the gas-phase abstraction Ta(CH3O)5 + CH3 → Ta(CH3O)4(HCHO) + CH4 was studied in PBE0-D3(BJ)//ωB97X-D3(BJ) (remark: the same calculation in ωB97M-V missed its lab check on transition metals' reaction enthalpies), where its reaction enthalpy at 298 K equals -51.0 kJ/mol.